Relaxed structures from a DFT study of KTaO3 (Pm-3m); cubic perovskite structure, in shear on (001) along [110]

They can include metastable forms, forms that only their symmetry keeps from distorting, and reference structures, such as a clean host or a free molecule. Many lattices were held, and may come from another functional.

The crystal (KTaO3), relaxed in r2SCAN with its shear strain held at 1.4% and its other strains free:
{"group": "C2/m", "cell": {"a": 5.643, "b": 5.643, "c": 3.991, "beta": 90.8}, "sites": [["K", "2a", 0, 0, 0], ["O", "2b", 0, 0.5, 0], ["O", "4f", 0.25, 0.25, 0.5], ["Ta", "2d", 0, 0.5, 0.5]]}

The crystal (KTaO3), relaxed in r2SCAN with its shear strain held at 3.5% and its other strains free:
{"group": "C2/m", "cell": {"a": 5.642, "b": 5.644, "c": 3.993, "beta": 92.0}, "sites": [["K", "2a", 0, 0, 0], ["O", "2b", 0, 0.5, 0], ["O", "4f", 0.25, 0.25, 0.5], ["Ta", "2d", 0, 0.5, 0.5]]}

The crystal (KTaO3), relaxed in r2SCAN with its shear strain held at 7% and its other strains free:
{"group": "C2/m", "cell": {"a": 5.638, "b": 5.647, "c": 4.0, "beta": 94.0}, "sites": [["K", "2a", 0, 0, 0], ["O", "2b", 0, 0.5, 0], ["O", "4f", 0.25, 0.25, 0.5], ["Ta", "2d", 0, 0.5, 0.5]]}

The crystal (KTaO3), relaxed in r2SCAN with its shear strain held at 10.5% and its other strains free:
{"group": "C2/m", "cell": {"a": 5.632, "b": 5.651, "c": 4.012, "beta": 95.99}, "sites": [["K", "2a", 0, 0, 0], ["O", "2b", 0, 0.5, 0], ["O", "4f", 0.25, 0.25, 0.5], ["Ta", "2d", 0, 0.5, 0.5]]}

The crystal (KTaO3), relaxed in r2SCAN with its shear strain held at 14% and its other strains free:
{"group": "C2/m", "cell": {"a": 5.623, "b": 5.658, "c": 4.03, "beta": 97.97}, "sites": [["K", "2a", 0, 0, 0], ["O", "2b", 0, 0.5, 0], ["O", "4f", 0.25, 0.25, 0.5], ["Ta", "2d", 0, 0.5, 0.5]]}

The crystal (KTaO3), relaxed in r2SCAN with its shear strain held at 17.5% and its other strains free:
{"group": "C2/m", "cell": {"a": 5.609, "b": 5.666, "c": 4.055, "beta": 99.92}, "sites": [["K", "2a", 0, 0, 0], ["O", "2b", 0, 0.5, 0], ["O", "4f", 0.25, 0.25, 0.5], ["Ta", "2d", 0, 0.5, 0.5]]}

The crystal (KTaO3), relaxed in r2SCAN with its shear strain held at 21% and its other strains free:
{"group": "C2/m", "cell": {"a": 5.59, "b": 5.676, "c": 4.087, "beta": 101.83}, "sites": [["K", "2a", 0, 0, 0], ["O", "2b", 0, 0.5, 0], ["O", "4f", 0.25, 0.25, 0.5], ["Ta", "2d", 0, 0.5, 0.5]]}

The crystal (KTaO3), relaxed in r2SCAN with its shear strain held at 24.5% and its other strains free:
{"group": "C2/m", "cell": {"a": 5.565, "b": 5.686, "c": 4.129, "beta": 103.7}, "sites": [["K", "2a", 0, 0, 0], ["O", "2b", 0, 0.5, 0], ["O", "4f", 0.25, 0.25, 0.5], ["Ta", "2d", 0, 0.5, 0.5]]}

The crystal (KTaO3), relaxed in r2SCAN with its shear strain held at 28% and its other strains free:
{"group": "C2/m", "cell": {"a": 5.534, "b": 5.696, "c": 4.185, "beta": 105.49}, "sites": [["K", "2a", 0, 0, 0], ["O", "2b", 0, 0.5, 0], ["O", "4f", 0.25, 0.25, 0.5], ["Ta", "2d", 0, 0.5, 0.5]]}

The crystal (KTaO3), relaxed in r2SCAN with its shear strain held at 31.5% and its other strains free:
{"group": "C2/m", "cell": {"a": 5.498, "b": 5.705, "c": 4.253, "beta": 107.19}, "sites": [["K", "2a", 0, 0, 0], ["O", "2b", 0, 0.5, 0], ["O", "4f", 0.25, 0.25, 0.5], ["Ta", "2d", 0, 0.5, 0.5]]}

The crystal (KTaO3), relaxed in r2SCAN with its shear strain held at 35% and its other strains free:
{"group": "C2/m", "cell": {"a": 5.458, "b": 5.71, "c": 4.336, "beta": 108.79}, "sites": [["K", "2a", 0, 0, 0], ["O", "2b", 0, 0.5, 0], ["O", "4f", 0.25, 0.25, 0.5], ["Ta", "2d", 0, 0.5, 0.5]]}

The crystal (KTaO3), relaxed in r2SCAN with its shear strain held at 38.5% and its other strains free:
{"group": "C2/m", "cell": {"a": 5.42, "b": 5.705, "c": 4.444, "beta": 110.23}, "sites": [["K", "2a", 0, 0, 0], ["O", "2b", 0, 0.5, 0], ["O", "4f", 0.25, 0.25, 0.5], ["Ta", "2d", 0, 0.5, 0.5]]}

The crystal (KTaO3), relaxed in r2SCAN with its shear strain held at 45.5% and its other strains free:
{"group": "C2/m", "cell": {"a": 5.35, "b": 5.676, "c": 4.715, "beta": 112.65}, "sites": [["K", "2a", 0, 0, 0], ["O", "2b", 0, 0.5, 0], ["O", "4f", 0.25, 0.25, 0.5], ["Ta", "2d", 0, 0.5, 0.5]]}

The crystal (KTaO3), relaxed in r2SCAN with its shear strain held at 49% and its other strains free:
{"group": "C2/m", "cell": {"a": 5.33, "b": 5.649, "c": 4.879, "beta": 113.63}, "sites": [["K", "2a", 0, 0, 0], ["O", "2b", 0, 0.5, 0], ["O", "4f", 0.25, 0.25, 0.5], ["Ta", "2d", 0, 0.5, 0.5]]}

The crystal (KTaO3), relaxed in r2SCAN with its shear strain held at 42% and its other strains free:
{"group": "C2/m", "cell": {"a": 5.384, "b": 5.694, "c": 4.57, "beta": 111.51}, "sites": [["K", "2a", 0, 0, 0], ["O", "2b", 0, 0.5, 0], ["O", "4f", 0.25, 0.25, 0.5], ["Ta", "2d", 0, 0.5, 0.5]]}

The crystal (KTaO3), relaxed in PBEsol with its shear strain held at 1.4% and its other strains free:
{"group": "C2/m", "cell": {"a": 5.638, "b": 5.638, "c": 3.987, "beta": 90.8}, "sites": [["K", "2a", 0, 0, 0], ["O", "2b", 0, 0.5, 0], ["O", "4f", 0.25, 0.25, 0.5], ["Ta", "2d", 0, 0.5, 0.5]]}

The crystal (KTaO3), relaxed in PBEsol with its shear strain held at 3.5% and its other strains free:
{"group": "C2/m", "cell": {"a": 5.637, "b": 5.639, "c": 3.989, "beta": 92.0}, "sites": [["K", "2a", 0, 0, 0], ["O", "2b", 0, 0.5, 0], ["O", "4f", 0.25, 0.25, 0.5], ["Ta", "2d", 0, 0.5, 0.5]]}

The crystal (KTaO3), relaxed in PBEsol with its shear strain held at 7% and its other strains free:
{"group": "C2/m", "cell": {"a": 5.634, "b": 5.642, "c": 3.996, "beta": 94.0}, "sites": [["K", "2a", 0, 0, 0], ["O", "2b", 0, 0.5, 0], ["O", "4f", 0.25, 0.25, 0.5], ["Ta", "2d", 0, 0.5, 0.5]]}

The crystal (KTaO3), relaxed in PBEsol with its shear strain held at 10.5% and its other strains free:
{"group": "C2/m", "cell": {"a": 5.627, "b": 5.647, "c": 4.008, "beta": 96.0}, "sites": [["K", "2a", 0, 0, 0], ["O", "2b", 0, 0.5, 0], ["O", "4f", 0.25, 0.25, 0.5], ["Ta", "2d", 0, 0.5, 0.5]]}

The crystal (KTaO3), relaxed in PBEsol with its shear strain held at 14% and its other strains free:
{"group": "C2/m", "cell": {"a": 5.619, "b": 5.653, "c": 4.024, "beta": 97.97}, "sites": [["K", "2a", 0, 0, 0], ["O", "2b", 0, 0.5, 0], ["O", "4f", 0.25, 0.25, 0.5], ["Ta", "2d", 0, 0.5, 0.5]]}

The crystal (KTaO3), relaxed in PBEsol with its shear strain held at 17.5% and its other strains free:
{"group": "C2/m", "cell": {"a": 5.605, "b": 5.661, "c": 4.047, "beta": 99.93}, "sites": [["K", "2a", 0, 0, 0], ["O", "2b", 0, 0.5, 0], ["O", "4f", 0.25, 0.25, 0.5], ["Ta", "2d", 0, 0.5, 0.5]]}

The crystal (KTaO3), relaxed in PBEsol with its shear strain held at 21% and its other strains free:
{"group": "C2/m", "cell": {"a": 5.587, "b": 5.673, "c": 4.078, "beta": 101.85}, "sites": [["K", "2a", 0, 0, 0], ["O", "2b", 0, 0.5, 0], ["O", "4f", 0.25, 0.25, 0.5], ["Ta", "2d", 0, 0.5, 0.5]]}

The crystal (KTaO3), relaxed in PBEsol with its shear strain held at 24.5% and its other strains free:
{"group": "C2/m", "cell": {"a": 5.564, "b": 5.684, "c": 4.118, "beta": 103.72}, "sites": [["K", "2a", 0, 0, 0], ["O", "2b", 0, 0.5, 0], ["O", "4f", 0.25, 0.25, 0.5], ["Ta", "2d", 0, 0.5, 0.5]]}

The crystal (KTaO3), relaxed in PBEsol with its shear strain held at 28% and its other strains free:
{"group": "C2/m", "cell": {"a": 5.533, "b": 5.695, "c": 4.17, "beta": 105.53}, "sites": [["K", "2a", 0, 0, 0], ["O", "2b", 0, 0.5, 0], ["O", "4f", 0.25, 0.25, 0.5], ["Ta", "2d", 0, 0.5, 0.5]]}

The crystal (KTaO3), relaxed in PBEsol with its shear strain held at 31.5% and its other strains free:
{"group": "C2/m", "cell": {"a": 5.498, "b": 5.706, "c": 4.234, "beta": 107.25}, "sites": [["K", "2a", 0, 0, 0], ["O", "2b", 0, 0.5, 0], ["O", "4f", 0.25, 0.25, 0.5], ["Ta", "2d", 0, 0.5, 0.5]]}

The crystal (KTaO3), relaxed in PBEsol with its shear strain held at 35% and its other strains free:
{"group": "C2/m", "cell": {"a": 5.459, "b": 5.715, "c": 4.312, "beta": 108.88}, "sites": [["K", "2a", 0, 0, 0], ["O", "2b", 0, 0.5, 0], ["O", "4f", 0.25, 0.25, 0.5], ["Ta", "2d", 0, 0.5, 0.5]]}

The crystal (KTaO3), relaxed in PBEsol with its shear strain held at 38.5% and its other strains free:
{"group": "C2/m", "cell": {"a": 5.42, "b": 5.714, "c": 4.413, "beta": 110.35}, "sites": [["K", "2a", 0, 0, 0], ["O", "2b", 0, 0.5, 0], ["O", "4f", 0.25, 0.25, 0.5], ["Ta", "2d", 0, 0.5, 0.5]]}

The crystal (KTaO3), relaxed in PBEsol with its shear strain held at 45.5% and its other strains free:
{"group": "C2/m", "cell": {"a": 5.35, "b": 5.69, "c": 4.672, "beta": 112.84}, "sites": [["K", "2a", 0, 0, 0], ["O", "2b", 0, 0.5, 0], ["O", "4f", 0.25, 0.25, 0.5], ["Ta", "2d", 0, 0.5, 0.5]]}

The crystal (KTaO3), relaxed in PBEsol with its shear strain held at 49% and its other strains free:
{"group": "C2/m", "cell": {"a": 5.325, "b": 5.667, "c": 4.831, "beta": 113.85}, "sites": [["K", "2a", 0, 0, 0], ["O", "2b", 0, 0.5, 0], ["O", "4f", 0.25, 0.25, 0.5], ["Ta", "2d", 0, 0.5, 0.5]]}

The crystal (KTaO3), relaxed in PBEsol with its shear strain held at 42% and its other strains free:
{"group": "C2/m", "cell": {"a": 5.384, "b": 5.705, "c": 4.534, "beta": 111.67}, "sites": [["K", "2a", 0, 0, 0], ["O", "2b", 0, 0.5, 0], ["O", "4f", 0.25, 0.25, 0.5], ["Ta", "2d", 0, 0.5, 0.5]]}

The crystal (KTaO3), relaxed in RPBE with the lattice free:
{"group": "Pm-3m", "cell": {"a": 4.055}, "sites": [["K", "1a", 0, 0, 0], ["O", "3c", 0, 0.5, 0.5], ["Ta", "1b", 0.5, 0.5, 0.5]]}

The crystal (KTaO3), relaxed in RPBE with its shear strain held at 1.4% and its other strains free:
{"group": "C2/m", "cell": {"a": 5.735, "b": 5.735, "c": 4.056, "beta": 90.8}, "sites": [["K", "2a", 0, 0, 0], ["O", "2b", 0, 0.5, 0], ["O", "4f", 0.25, 0.25, 0.5], ["Ta", "2d", 0, 0.5, 0.5]]}

The crystal (KTaO3), relaxed in RPBE with its shear strain held at 3.5% and its other strains free:
{"group": "C2/m", "cell": {"a": 5.734, "b": 5.736, "c": 4.058, "beta": 92.0}, "sites": [["K", "2a", 0, 0, 0], ["O", "2b", 0, 0.5, 0], ["O", "4f", 0.25, 0.25, 0.5], ["Ta", "2d", 0, 0.5, 0.5]]}

The crystal (KTaO3), relaxed in RPBE with its shear strain held at 7% and its other strains free:
{"group": "C2/m", "cell": {"a": 5.73, "b": 5.739, "c": 4.066, "beta": 94.0}, "sites": [["K", "2a", 0, 0, 0], ["O", "2b", 0, 0.5, 0], ["O", "4f", 0.25, 0.25, 0.5], ["Ta", "2d", 0, 0.5, 0.5]]}

The crystal (KTaO3), relaxed in RPBE with its shear strain held at 10.5% and its other strains free:
{"group": "C2/m", "cell": {"a": 5.723, "b": 5.743, "c": 4.079, "beta": 95.99}, "sites": [["K", "2a", 0, 0, 0], ["O", "2b", 0, 0.5, 0], ["O", "4f", 0.25, 0.25, 0.5], ["Ta", "2d", 0, 0.5, 0.5]]}

The crystal (KTaO3), relaxed in RPBE with its shear strain held at 14% and its other strains free:
{"group": "C2/m", "cell": {"a": 5.712, "b": 5.749, "c": 4.099, "beta": 97.96}, "sites": [["K", "2a", 0, 0, 0], ["O", "2b", 0, 0.5, 0], ["O", "4f", 0.25, 0.25, 0.5], ["Ta", "2d", 0, 0.5, 0.5]]}

The crystal (KTaO3), relaxed in RPBE with its shear strain held at 17.5% and its other strains free:
{"group": "C2/m", "cell": {"a": 5.698, "b": 5.756, "c": 4.125, "beta": 99.91}, "sites": [["K", "2a", 0, 0, 0], ["O", "2b", 0, 0.5, 0], ["O", "4f", 0.25, 0.25, 0.5], ["Ta", "2d", 0, 0.5, 0.5]]}

The crystal (KTaO3), relaxed in RPBE with its shear strain held at 21% and its other strains free:
{"group": "C2/m", "cell": {"a": 5.677, "b": 5.765, "c": 4.162, "beta": 101.81}, "sites": [["K", "2a", 0, 0, 0], ["O", "2b", 0, 0.5, 0], ["O", "4f", 0.25, 0.25, 0.5], ["Ta", "2d", 0, 0.5, 0.5]]}

The crystal (KTaO3), relaxed in RPBE with its shear strain held at 24.5% and its other strains free:
{"group": "C2/m", "cell": {"a": 5.651, "b": 5.773, "c": 4.209, "beta": 103.65}, "sites": [["K", "2a", 0, 0, 0], ["O", "2b", 0, 0.5, 0], ["O", "4f", 0.25, 0.25, 0.5], ["Ta", "2d", 0, 0.5, 0.5]]}

The crystal (KTaO3), relaxed in RPBE with its shear strain held at 28% and its other strains free:
{"group": "C2/m", "cell": {"a": 5.619, "b": 5.78, "c": 4.271, "beta": 105.42}, "sites": [["K", "2a", 0, 0, 0], ["O", "2b", 0, 0.5, 0], ["O", "4f", 0.25, 0.25, 0.5], ["Ta", "2d", 0, 0.5, 0.5]]}

The crystal (KTaO3), relaxed in RPBE with its shear strain held at 31.5% and its other strains free:
{"group": "C2/m", "cell": {"a": 5.582, "b": 5.786, "c": 4.347, "beta": 107.09}, "sites": [["K", "2a", 0, 0, 0], ["O", "2b", 0, 0.5, 0], ["O", "4f", 0.25, 0.25, 0.5], ["Ta", "2d", 0, 0.5, 0.5]]}

The crystal (KTaO3), relaxed in RPBE with its shear strain held at 35% and its other strains free:
{"group": "C2/m", "cell": {"a": 5.543, "b": 5.783, "c": 4.447, "beta": 108.61}, "sites": [["K", "2a", 0, 0, 0], ["O", "2b", 0, 0.5, 0], ["O", "4f", 0.25, 0.25, 0.5], ["Ta", "2d", 0, 0.5, 0.5]]}

The crystal (KTaO3), relaxed in RPBE with its shear strain held at 42% and its other strains free:
{"group": "C2/m", "cell": {"a": 5.47, "b": 5.755, "c": 4.717, "beta": 111.17}, "sites": [["K", "2a", 0, 0, 0], ["O", "2b", 0, 0.5, 0], ["O", "4f", 0.25, 0.25, 0.5], ["Ta", "2d", 0, 0.5, 0.5]]}

The crystal (KTaO3), relaxed in RPBE with its shear strain held at 45.5% and its other strains free:
{"group": "C2/m", "cell": {"a": 5.44, "b": 5.728, "c": 4.891, "beta": 112.17}, "sites": [["K", "2a", 0, 0, 0], ["O", "2b", 0, 0.5, 0], ["O", "4f", 0.25, 0.25, 0.5], ["Ta", "2d", 0, 0.5, 0.5]]}

The crystal (KTaO3), relaxed in RPBE with its shear strain held at 38.5% and its other strains free:
{"group": "C2/m", "cell": {"a": 5.504, "b": 5.772, "c": 4.572, "beta": 109.97}, "sites": [["K", "2a", 0, 0, 0], ["O", "2b", 0, 0.5, 0], ["O", "4f", 0.25, 0.25, 0.5], ["Ta", "2d", 0, 0.5, 0.5]]}
